First-principles data

K2Fe(HPO4)(H2PO4)F2 (P21, no. 4) | r2SCAN+U | site-resolved magnetic moment (Fe): 4.07 μ_B
Ti5Ga2Sn (I4/mcm, no. 140) | r2SCAN | site-resolved magnetic moment (Ga): -0.04 μ_B | site-resolved magnetic moment (Sn): -0.08 μ_B
VFe6Co (P4/mmm, no. 123) | r2SCAN | site-resolved magnetic moment (V): -1.73 μ_B | site-resolved magnetic moment (Co): 1.98 μ_B
CuCoMnSe3 (P21/m) | r2SCAN+rVV10 | site-resolved magnetic moment (Cu): -0.08 μ_B | site-resolved magnetic moment (Co): -2.06 μ_B | site-resolved magnetic moment (Mn): 3.77 μ_B
Cs6PaO6 (R-3, no. 148) | r2SCAN+rVV10 | site-resolved magnetic moment (Pa): 0.06 μ_B | site-resolved magnetic moment (O): 0.15 μ_B
MgNiGe (I4/mmm) | r2SCAN | site-resolved magnetic moment (Ni): 0.19 μ_B
V12CrGa3 (Pmmm) | r2SCAN | site-resolved magnetic moment (Cr): -1.74 μ_B
ZnNpF6 (Fm-3m, no. 225) | r2SCAN | site-resolved magnetic moment (Np): 2.58 μ_B